DFT results

* low-density a-InGaZnO$_4$ model with ρ = 5.53 g·cm⁻³, O atom (neighbours Ga at 1.90 Å (which has 5 O), Zn at 2.03 Å (5 O), In at 2.11 Å (3 O), Ga at 2.30 Å (5 O); 4.08 Å from the defect) at an O vacancy holding one H (charge 0; as H on metal; the missing O was bonded to 2 In, 1 Ga and 1 Zn; nearest metals Zn at 1.6 Å, In at 2.1 Å, In at 2.7 Å, Ga at 3.2 Å and Zn at 3.5 Å): HSE06 on r2SCAN geometries (remark: not checked against measurements; a learned potential made the glass; this form is never the stable one in HSE06) ¹⁷O isotropic hyperfine coupling constant -25.8 MHz, ¹⁷O HFC tensor principal value of least magnitude -14.4 MHz, ¹⁷O hyperfine principal value (intermediate in magnitude) -14.7 MHz, largest-magnitude principal value of the ¹⁷O hyperfine tensor -48.3 MHz
* LaF$_3$ (0001), reaction La(TMEDA)* + 3 F* → La vacancy + LaF3(TMEDA)(g) (TMEDA = tetramethylethylenediamine) at a top La atom (originally bonded to 9 F), simulation cell with a 1.33 nm² cross-section parallel to the surface: r2SCAN+rVV10 (remark: not checked against measurements) energy to desorb the etch product 5.85 eV
* GaP (gallium monophosphide), hydrogen-hydrogen pair (H$_\text{i}$–H$_\text{i}$), most stable configuration of each charge state: r²SCAN (remark: not checked against measurements) relaxation volume in charge state 0 6.1 Å^3, biaxial strain coefficient of the defect formation energy ((001) plane, tensile positive), lowest value over all orientations, charge state 0 -48 meV/%, (dE_f/dε_∥)_max over orientations, (001) biaxial strain, tension positive, q = 0 -34 meV/%, strain derivative of the defect formation energy for uniaxial stress along [110] (tensile strain positive), charge state 0, minimum over defect orientations -23 meV/%, strain sensitivity of the defect formation energy under [110] uniaxial tensile stress, signed maximum over orientations (q = 0) -16 meV/%
* SiH$_2$Cl$_2$* → SiHCl$_2$* + H* on W(110): rev-vdW-DF2 (remark: not checked against measurements) reaction energy with each species adsorbed separately -0.22 eV